Relaxed structures from a DFT study of Al on Y's site next to Al on Y's site in Y2O3 (Ia-3); on the Y site with 6 O at a mean 2.28 Å and the Y site with 6 O at a mean 2.28 Å

They can include metastable forms, forms that only their symmetry keeps from distorting, and reference structures, such as a clean host or a free molecule. Many lattices were held, and may come from another functional. Learned potentials proposed many of the starting structures, and made any amorphous part.

A supercell with the defect (2 Al, 96 O and 62 Y atoms, charge -1, net moment 1 μB), relaxed in HSE06:
160
Lattice="0 -10.6089 -10.6089 -10.6089 10.6089 0 10.6089 0 -10.6089" pbc="T T T"
O 6.704 -6.688 -20.256
O 9.846 -9.463 -19.968
O 1.415 -1.135 -19.529
Y 7.684 -5.392 -18.639
Y -2.272 -0.021 -18.558
Y -0.028 2.678 -18.307
Y 5.33 -2.652 -18.236
O 3.933 -4.251 -17.419
O 1.384 1.069 -17.367
O 6.372 -6.8 -17.316
O 9.256 -6.277 -17.291
O 1.042 -3.826 -17.287
O -1.07 -1.501 -17.291
O 6.819 -3.92 -16.963
O -1.491 1.395 -17.003
O 3.845 -1.381 -16.942
Y 7.979 -7.585 -15.92
Y 5.334 -5.295 -15.943
Y 2.659 -3.001 -15.926
Y -2.661 -2.315 -15.897
Y 0.009 0.01 -15.928
Y 2.636 2.323 -15.91
O 3.825 -6.699 -14.879
O -1.485 -3.935 -14.87
O 1.484 -1.384 -14.877
O -3.845 1.383 -14.875
O 9.152 -3.864 -14.816
O 4.266 -3.821 -14.542
O -4.284 -1.486 -14.53
O 6.388 -1.482 -14.516
O 1.033 1.482 -14.521
O -1.025 3.838 -14.507
O 3.832 -9.651 -14.392
O 6.69 -6.351 -14.431
O 1.388 -4.263 -14.421
O -1.393 -1.048 -14.418
O 3.93 1.053 -14.405
Y 5.282 -7.955 -13.622
Y -0.006 -2.67 -13.606
Al 2.64 -10.518 -13.301
Y 2.997 -5.315 -13.264
Y -3.026 -0.001 -13.264
Y 2.304 -0.002 -13.263
Y -2.286 5.324 -13.269
Y -2.292 -5.342 -13.25
Y 7.636 -0.001 -13.23
Y 0.112 -8.086 -12.936
Y 5.308 -2.654 -12.921
Y -5.371 -2.625 -12.898
Y -0.009 2.651 -12.904
O 1.968 -9.25 -12.196
O -6.882 -0.932 -12.218
O 1.381 -6.399 -12.104
O 6.685 -4.26 -12.101
O -3.956 -4.236 -12.116
O 3.934 -1.042 -12.098
O -1.396 1.036 -12.101
O 1.37 4.261 -12.107
O 4.292 -6.775 -12
O -1.054 -3.853 -11.986
O 1.044 -1.496 -11.995
O -4.281 1.498 -12.002
O 6.415 1.497 -11.978
O 4.241 3.845 -11.989
O -1.047 6.784 -11.983
O -1.455 -6.777 -11.723
O 3.815 -3.926 -11.663
O -3.888 -1.365 -11.655
O 6.8 -1.392 -11.656
O 1.489 1.378 -11.65
O -1.501 3.919 -11.649
Y 2.689 -7.686 -10.693
Y -0.037 -5.405 -10.564
Y -5.338 -5.263 -10.605
Y -2.658 -2.997 -10.621
Y 2.653 -2.316 -10.612
Y -8.118 -2.157 -10.586
Al 10.154 -0.205 -10.603
Y -5.359 0.031 -10.617
Y -0.002 -0.003 -10.612
Y 5.346 0.012 -10.617
Y -2.665 2.299 -10.612
Y 2.652 3.007 -10.613
Y -5.307 5.3 -10.605
Y -0.01 5.303 -10.605
Y -2.66 7.578 -10.617
Y 8.098 2.323 -10.506
O -1.492 -1.369 -9.578
O 3.846 1.385 -9.589
O -3.809 3.919 -9.557
O 1.471 6.688 -9.59
O -1.499 9.241 -9.645
O 1.493 -3.943 -9.547
O -6.805 1.379 -9.539
O 1.14 -6.843 -9.255
O -6.359 -1.477 -9.273
O -4.241 -3.817 -9.237
O 4.276 -1.492 -9.235
O -1.051 1.494 -9.233
O 1.037 3.811 -9.24
O -4.268 6.791 -9.218
O -1.371 -4.21 -9.127
O 1.392 -1.045 -9.141
O -3.942 1.033 -9.136
O 6.748 1.043 -9.107
O -6.66 4.262 -9.123
O 3.902 4.261 -9.12
O -1.401 6.344 -9.123
Y 0.015 -2.651 -8.305
Y -5.31 2.652 -8.292
Y 5.324 2.662 -8.332
Y 0.012 7.951 -8.292
Y 2.326 -5.309 -7.953
Y -2.295 -0.003 -7.955
Y 3.019 0.007 -7.986
Y 2.302 5.321 -7.976
Y -7.632 -0.002 -7.924
Y -3.003 5.298 -7.945
Y 0.004 2.65 -7.611
Y -5.312 7.949 -7.602
O -3.909 -1.035 -6.792
O 1.397 1.025 -6.849
O -1.376 4.255 -6.79
O -3.93 9.555 -6.793
O -1.011 -1.473 -6.681
O -6.337 1.509 -6.653
O 4.277 1.485 -6.693
O -4.257 3.814 -6.675
O -6.697 6.374 -6.749
O 1.079 -3.748 -6.632
O -9.126 3.949 -6.355
O 1.505 3.934 -6.387
O 3.791 -1.365 -6.349
O -1.478 1.372 -6.349
O -3.822 6.682 -6.342
Y -2.615 -2.304 -5.306
Y -5.288 0.008 -5.292
Y 5.293 -0.004 -5.316
Y 0.045 0.06 -5.276
Y 2.632 2.317 -5.331
Y -2.636 2.995 -5.287
Y -5.311 5.297 -5.287
Y 0.009 5.273 -5.285
Y -10.588 5.363 -5.263
Y -7.933 7.677 -5.228
O -3.791 1.379 -4.233
O 0.89 1.713 -4.17
O -6.81 3.944 -4.24
O -1.057 3.812 -3.909
O -6.343 6.803 -3.917
O 1.725 -1.108 -3.827
O -1.331 -1 -3.817
O -3.931 4.252 -3.81
O -9.222 6.507 -3.734
Y -5.292 2.658 -2.97
Y 0.021 -2.484 -2.835
Y -7.626 5.341 -2.629
O -1.264 0.825 -1.313
O -6.861 6.767 -1.044
O -10.021 9.271 -0.959
